Computed values

Calculations on the recoil ejection of Si(CH3)3 from the surface of α-cristobalite SiO2(101) with 2.4 OSiMe3 and 2.4 OH per nm² (whole Si(CH3)3 group kicked along the outward surface normal, 1 Si–O bond to the surface, group's Si atom 2.25 Å below the topmost atom, 1.63 nm² cell, 0 K) with RPBE on r²SCAN geometries (remark: not checked against measurements) yield a frozen-atom removal energy (to take neutral Si(CH3)3 far away with every atom frozen) of 4.99 eV.
With r²SCAN-D4/SMD//B3LYP-D4, we obtain for hydrolysis of the Si–N bond in the silicon nitride cluster model SiF3-N(SiH3)2 by water in aqueous solution (1 further explicit water, in pure water, associative path) (remark: this method missed its lab check; the vibrations don't confirm a saddle) a Gibbs energy of the first transition state relative to the separated reactants (Si-O forms, 25 °C) of 25.5 kJ/mol.
Calculations on a surface O atom (bonded to 2 Al, and to Al of the adsorbate; accepting an H bond from O; 0.1 Å above the adsorbate-free surface's top heavy atom) beside the adsorbed product of the step O-AlEt2* + H2O2 → O-AlEt(OEt)* + H2O (earlier: AlEt3 monomer binds at O-H and loses Et as C2H6) on hydroxylated α-Al2O3(0001) (15.3 bridging OH/nm²) (surface coverage 0.73 nm⁻²) with r²SCAN+rVV10 (remark: the product may have lower forms) yield a shortest bond length O-Al of 1.80 Å, a longest bond length O-Al of 1.92 Å, a bond length O-Al (to the adsorbate) of 1.77 Å and a hydrogen-bond length from H to its acceptor (accepted from O) of 2.23 Å.
Calculations on Sc on Al's site next to Ti on Al's site in wurtzite AlN (space group P63mc) (charge -1, spin 1, about Cs symmetry, nucleus: Al with 4 N at 1.85 to 1.92 Å, 3.27 Å from the atom with the most spin, mean of 2 alike) with HSE yield a quadrupole coupling eQVzz/h of ²⁷Al of -4.80 MHz, a field-gradient asymmetry η of 0.65, a net spin on the atom (in its Voronoi cell) of 0.005 electrons, a net s spin on the atom (in its PAW sphere) of 0.001 electrons, a net p spin on the atom (in its PAW sphere) of 0.001 electrons and a net d spin on the atom (in its PAW sphere) of 0.001 electrons.
With r²SCAN on HSE06 geometries, we obtain for a complex of a N substitutional and a Mg substitutional in C (space group No. 227) (charge 0, spin 1/2, about Cs symmetry, nucleus: C with 3 C at 1.48 to 1.49 Å and 1 Mg at 1.84 Å, 3.0 Å from the atom with the most spin, mean of 2 alike) a net spin on the atom (in its Voronoi cell) of 0.084 electrons.
With rev-vdW-DF2, we obtain for SiI3N(CH3)2 adsorbed on the Si/Ti-terminated Ti5Si3(0001) surface (remark: this method missed its lab check; the program warned about an electronic state) an adsorption energy (negative if bound) of -2.00 eV and a formation energy (against CH4(g), NH3(g), SiH4(g), HI(g) and H2(g)) of -2.66 eV.
Calculations on WS2 (space group No. 194) (2H structure, tensile strain applied along [2-1-10], other strain components free to relax) with r²SCAN+rVV10 yield a distance between the W-S neighbours that the load stretches most (at 12.5% tensile strain) of 2.480 Å and a distance between the W-S neighbours that the load stretches most (at 15% tensile strain) of 2.495 Å.
With rev-vdW-DF2, we obtain for an ordered monolayer of the thiol C11H25NS (R-SH → RS* + ½ H2, R = 11-aminoundecyl) on bare RuAl(110) (remark: not checked against measurements; r2SCAN+rVV10's magnetism here may be an artefact; a small difference, which magnifies errors) a reaction energy per added molecule (on going from 3.19 to 3.99 per nm², negative if favourable) of -3.5 eV and a reaction energy per added molecule (on going from 3.99 to 5.32 per nm², negative if favourable) of -2.3 eV.
With r²SCAN, we obtain for an In atom (bonded to 5 O; to 6 O without the defect; 2.72 Å from the defect) at an O vacancy holding one H (charge +1; as H on metal; the missing O was bonded to 1 In and 3 Ga; nearest metals Ga at 1.9 Å, Ga at 1.9 Å, Ga at 2.4 Å, In at 2.7 Å and Ga at 3.2 Å) in amorphous In-Ga oxide (In:Ga = 1:2) (remark: not checked against measurements; a learned potential made the glass; without the cell's charged background, about 0.2 eV higher per unit of positive charge; with the core hole its sign may differ) an initial-state In 1s binding-energy shift (relative to its element's mean in the defect-free film) of 0.12 eV and an initial-state In 1s binding-energy shift (relative to the same atom without the defect) of 0.03 eV.
With r²SCAN, we obtain for a Ga atom (bonded to 5 O at 1.84 to 2.25 Å) in amorphous Ga2O3 (defect-free, quenched sample 5) (remark: such values missed their lab check; a learned potential made the glass) a quadrupole coupling C_Q of ⁷¹Ga of -21.5 MHz and a field-gradient asymmetry η of 0.45.
Calculations on W on Si's site in NbSi2 (space group P6222) with r²SCAN yield a Bader charge of W of -0.04 e, a magnetic moment of W of 0 μB, a relaxation volume of 6.0 Å³, a shortest W-Si distance of 2.63 Å and a shortest W-Nb distance of 2.66 Å.
Calculations on the Pt(111)/Pca2_1-Hf0.5Zr0.5O2(111)/Pt(111) junction in short circuit (6 cation planes thick, ordered alloy, fcc Pt strained to fit the film, abrupt single-domain model, polarization counted from cubic fluorite, with 1 O removed for each outermost cation at its top interface, polarized toward the top interface, at the interface that the polarization points toward) with r²SCAN+rVV10 (remark: not checked against measurements; an electrode reconstructed; the film became polar in the plane at an interface) yield an areal density of contacts from the film's Hf to the electrode's Pt of 24.3 per nm², a shortest length of contacts from the film's Hf to the electrode's Pt of 2.57 Å, a mean length of contacts from the film's Hf to the electrode's Pt of 3.08 Å, an areal density of contacts from the film's Zr to the electrode's Pt of 17.7 per nm², a shortest length of contacts from the film's Zr to the electrode's Pt of 2.64 Å and a mean length of contacts from the film's Zr to the electrode's Pt of 2.73 Å.
With HSE06 on r²SCAN geometries, we obtain for the recoil ejection of HCl from the surface of HCl-dosed clean amorphous HfO2, 10.0 HCl/nm² (kick to the intact HCl along the outward normal, no covalent anchoring, Cl sitting 1.31 Å lower than the highest atom, cell area 1.19 nm², 0 K) (remark: not checked against measurements; a learned potential made the glass) a frozen-atom removal energy (to take neutral HCl far away with every atom frozen) of 0.28 eV.
With DD-RSH-CAM, we obtain for Li on In's site in ZnInGaO4 (space group R3m) (remark: this charge state isn't settled) a displacement of the Li atom from the lattice site (charge +1) of 0.93 Å, a distance from the Li atom to its nearest neighbour, O (charge 0) of 1.91 Å and a displacement of the Li atom from the lattice site (charge 0) of 0.85 Å.
With DD-r²SCAN, we obtain for F on O's site next to P on Si's site in HfSiO4 (space group I41/amd) (in its lowest form at each charge) (remark: the pair may not be bound; not checked against measurements) a lowest principal value of the elastic dipole (positive if it expands the crystal) (charge +2, Fermi level at the valence band top) of -0.7 eV, a middle principal value of the elastic dipole (positive if it expands the crystal) (charge +2, Fermi level at the valence band top) of 0.4 eV and a highest principal value of the elastic dipole (positive if it expands the crystal) (charge +2, Fermi level at the valence band top) of 4.9 eV.
With rev-vdW-DF2//r²SCAN+rVV10, we obtain for ZrCl4 on Ge(111) terminated by one Cl atom per surface Ge atom (0.80 intact molecules per nm²) (remark: not checked against measurements) an adsorption energy (negative if bound) of -0.30 eV.
Calculations on an extra Si atom in amorphous TiN (relaxed from the largest voids, mean over sites) with RPBE on r²SCAN geometries (remark: not checked against measurements; a learned potential made the glass; the glass settled further at some sites) yield a solution energy (against bulk Si) of 0.71 eV.
Calculations on a parallel bilayer of GaSe-type GaTe in AbbA BccB stacking (stacking sequence read from the bottom up, capital letters denote anions) with HSE06 on r²SCAN+rVV10 geometries (remark: not checked against measurements) yield a calculated band gap of 1.66 eV.
With HSE, we obtain for a Fe interstitial defect in zinc-blende GaAs (spin-3/2 defect with charge +1 in a roughly C_3v configuration) a net spin on all the As atoms of 0.05 electrons, a net spin on all the Fe atoms of 2.90 electrons and a net spin on all the Ga atoms of 0.05 electrons.
Calculations on the rupture of the Si–F bond on acid (H3O⁺) hydrolysis of Si(OH)3-F in water (microsolvated by 6 extra waters, 1 mol/L etchant, associative route) with ωB97M-V/SMD//B3LYP-D4 (remark: this method missed its lab check; probably too high, as the hydronium must stay beside the bond) yield a gas-phase electronic part of the Gibbs energy barrier at 25 °C of -3.9 kJ/mol, a continuum solvation part of the Gibbs energy barrier at 25 °C of 8.7 kJ/mol, a zero-point part of the Gibbs energy barrier at 25 °C of 12.3 kJ/mol, a thermal enthalpy part of the Gibbs energy barrier at 25 °C of -7.4 kJ/mol and an entropic (-TΔS) part of the Gibbs energy barrier at 25 °C of 67.4 kJ/mol.
Calculations on Hf substituting for Y in C-type Y2O3 (6-fold O-coordinated Y site, mean distance 2.28 Å, total magnetic moment 0 μB for q = +1 and 1 μB for q = 0, metastable configuration for q = +1) with DD-r²SCAN + one-dimensional multiphonon theory with HSE06 coupling (remark: from an extrapolated curve; near or past the s-wave limit, so it only shows fast capture; such values missed their lab check badly, and real capture can be far faster) yield a direct multiphonon capture cross-section at 300 K (electron capture at charge +1) of 4e-13 cm².
With RPBE on rescaled PBEsol geometries, we obtain for a (243)-oriented surface of TiN (space group No. 225) (N-terminated (111) terraces with unreconstructed steps, runner-up edge termination in PBEsol at μ halfway between the pure-element limits, least-coordinated atom N with 2 neighbours, stoichiometric) (remark: not checked against measurements) a work function of 6.25 eV. In the lab, TiN (Fm-3m) shows a work function of 4.7 eV.
Calculations on an O atom (neighbours Ga at 1.87 Å (which has 4 O), Ga at 1.93 Å (4 O), Ga at 1.94 Å (5 O); 2.69 Å from the defect) at an O vacancy (charge +2; the missing O was bonded to 1 In, 2 Ga and 1 Zn; nearest metals Zn at 2.2 Å, Ga at 2.3 Å, Ga at 2.3 Å, In at 2.5 Å and Ga at 3.3 Å) in amorphous In-Ga-Zn oxide (In:Ga:Zn = 2:3:1) with LAK on r²SCAN geometries (remark: such values missed their lab check; a learned potential made the glass; includes a lasting rearrangement of the glass) yield a quadrupole coupling C_Q of ¹⁷O of 5.24 MHz and a field-gradient asymmetry η of 0.58.
With B3LYP-D4/C-PCM, we obtain for the second transition state in the aqueous cleavage of the Hf-O bond of Hf(OH)3-OZr(OH)3 (a cluster model of doped or mixed HfO2) by HF2⁻ (3 further explicit waters, etchant at 1 mol/L, a path on which the metal first binds the new group; at this point: Hf-F forms) a Hf-O distance (bond to the leaving group) of 2.183 Å, a magnitude of the imaginary frequency of 106 cm-1, a Hf-F distance (forming bond) of 2.843 Å and an angle between the forming bond and the bond to the leaving group of 59 degrees.
Calculations on an O atom (bonded to 1 In and 3 Zn; 2.91 Å from the defect) at an O vacancy holding one H (charge -1; as H on metal; the missing O was bonded to 1 In and 3 Zn; nearest metals Zn at 1.6 Å, Zn at 1.9 Å, In at 2.1 Å, Zn at 2.5 Å and Zn at 3.1 Å) in amorphous ternary oxide containing indium and zinc in a mole ratio of 1 to 5 with r²SCAN (remark: such values missed their lab check; a learned potential made the glass; it may ionize in a larger cell; metals trap two of the electrons, and in HSE06 such forms are almost never as stable as charge +1) yield a quadrupole coupling C_Q of ¹⁷O of 2.69 MHz and a field-gradient asymmetry η of 0.48.
With LAK on r²SCAN geometries, we obtain for an O atom (bonded to 2 In and 2 Zn; 3.79 Å from the defect) at interstitial H (charge +1; as a hydroxyl; nearest metals Zn at 2.2 Å, Zn at 2.5 Å, In at 2.6 Å, In at 2.6 Å and In at 2.8 Å) in amorphous ternary oxide containing indium and zinc in a mole ratio of 1 to 2 (remark: such values missed their lab check; a learned potential made the glass) a quadrupole coupling C_Q of ¹⁷O of 2.95 MHz.
With r²SCAN with a full core hole, we obtain for an O atom (neighbours Ga at 1.92 Å (which has 5 O), In at 2.09 Å (5 O), In at 2.18 Å (6 O)) in amorphous ternary oxide containing indium and gallium in a mole ratio of 2 to 1 (defect-free quenched configuration #4, spectral broadening 1 eV, measured ZnO peak used as the energy calibration standard) (remark: not checked against measurements; a learned potential made the glass) a peak cross-section of the O K-edge absorption (1st of 2 peaks) of 0.78 Mb and a peak cross-section of the O K-edge absorption (2nd of 2 peaks) of 1.01 Mb.
With RPBE//rev-vdW-DF2, we obtain for Al(N(CH3)2)2Cl adsorbed on Al/Cu-terminated θ-CuAl2(101) (remark: the same calculation in rev-vdW-DF2 missed its lab check) an adsorption energy (negative if bound) of -0.90 eV and a formation energy (against Al(s), CH4(g), NH3(g), HCl(g) and H2(g)) of 2.29 eV.
With r²SCAN+rVV10//rev-vdW-DF2, we obtain for the surface reaction SiI3CH3(ad) → CH3(ad) + SiI3(ad) on Si-terminated TiSi2(021) (C49 phase, axis order a < c < b) (remark: not checked against measurements; the surface itself rearranges; an adsorbate has partly split) a reaction energy (each species adsorbed separately) of -1.32 eV.
With HSE, we obtain for amorphous indium tin zinc oxide (In:Sn:Zn = 4:1:1 in atomic ratio) with interstitial hydrogen (average over samples, Fermi energy at the conduction band bottom, with respect to ½H2) (remark: a learned potential made the glass; not checked against measurements) a formation energy at the most stable site (charge +1) of -1.59 eV and a formation energy at the most stable site (charge -1, counting only the hydride at -1) of 1.13 eV.
Calculations on an O atom (bonded to 2 In, 1 Ga and 1 Zn; 3.88 Å from the defect) at interstitial H (charge +1; as a hydroxyl; nearest metals Zn at 2.3 Å, Ga at 2.3 Å, Zn at 2.8 Å, Ga at 2.9 Å and Ga at 3.0 Å) in non-crystalline In–Ga–Zn oxide with [In]:[Ga]:[Zn] = 1:3:2 with HSE06 on r²SCAN geometries (remark: such values missed their lab check; a learned potential made the glass; includes a lasting rearrangement of the glass) yield a quadrupole coupling C_Q of ¹⁷O of -2.70 MHz.
With RPBE//r²SCAN+rVV10, we obtain for the reaction B(C2H5)2* → BC2H5* + H* + C2H4(g) (β-hydride elimination; the group's β H atom goes to a surface Ge atom that is three or more bonds from its site) at the two atoms of one dimer (Ge-B(C2H5)2 and Ge-H) on otherwise clean Si(001)-(2×1) with a Ge top layer (A = 2.36 nm² per surface cell) (remark: not checked against measurements; a spin crossing wasn't calculated; its electronic state is in doubt; the saddle covers only part of the step) a reverse barrier (from the adsorbed products) of 0.29 eV.